Computed values

GeS/GaSe bilayer; r2SCAN+rVV10 with HSE06 band edges; electron barrier from GaSe into GeS 0.278 eV
WTeSe/MoTeSe bilayer; r2SCAN+rVV10 with HSE06 band edges; electron barrier from MoTeSe into WTeSe 0.239 eV
PtSeS/MoSe2 bilayer; r2SCAN+rVV10 with HSE06 band edges; electron barrier from MoSe2 into PtSeS -0.667 eV
MoTeS/MoTe2 bilayer; r2SCAN+rVV10 with HSE06 band edges; electron barrier from MoTe2 into MoTeS -0.885 eV
phosphorene/CdPSe3 bilayer; r2SCAN+rVV10 with HSE06 band edges; electron barrier from CdPSe3 into phosphorene 0.013 eV